Formula; Symmetry; System; Functional; Remark; Result; experiment
CrSb2; I4/mcm; -; DFT-HSE06; -; "DOS near E_F (about ±0.4 eV) 0.477 states/eV per atom; spin polarisation in the vicinity of the Fermi level 12.63 %; largest local magnetic moment (spin contribution) 3.942 μ_B"; CrSb2 (phase not stated): ordered moment = 1.94 μB (for Cr, 4 K, neutron diffraction)
AuNi5; Cmmm; -; DFT (LDA); -; "DOS near E_F (about ±0.4 eV) 1.593 states/eV per atom; spin polarisation in the vicinity of the Fermi level -56.27 %; largest local magnetic moment (spin contribution) 0.547 μ_B"; -
Ru2PtAl3; P2/m; -; DFT (LDA); -; DOS near E_F (about ±0.4 eV) 0.369 states/eV per atom; -
Pb4S3SeTe4; P3m1; -; BEEF-vdW; doubtful: it relaxed to a cell whose proportions differ from the given one's by over 8%; DOS near E_F (about ±0.4 eV) 0.751 states/eV per atom; -
Al2In2N2PAs; Pmm2; -; DFT-PBEsol; -; "DOS near E_F (about ±0.4 eV) 0.216 states/eV per atom; max. Γ phonon freq. (computed cell) 591.2 1/cm; excess enthalpy over a mechanical mixture of Pmm2 In4N2PAs and Pmm2 Al4N2PAs 7.915 meV atom⁻¹"; -
Mg4Pd3AuAl2; C2; -; DFT-r2SCAN; -; "DOS near E_F (about ±0.4 eV) 0.340 states/eV per atom; max. Γ phonon freq. (computed cell) 390.6 1/cm; excess enthalpy over a mechanical mixture of Immm Mg2Pd2Al and Immm Mg2Au2Al -9.406 meV atom⁻¹"; -
IrRhPt10; I4/mmm; +1.5% biaxial strain in the (001) plane; DFT-r2SCAN; -; "DOS near E_F (about ±0.4 eV) 1.436 states/eV per atom; elastic strain energy 6.091 meV atom⁻¹; average in-plane stress (tensile positive) 3.961 GPa"; -
TaNb2N3; P4/mmm; -; DFT-PBEsol; -; "DOS near E_F (about ±0.4 eV) 0.682 states/eV per atom; max. Γ phonon freq. (computed cell) 680.7 1/cm"; -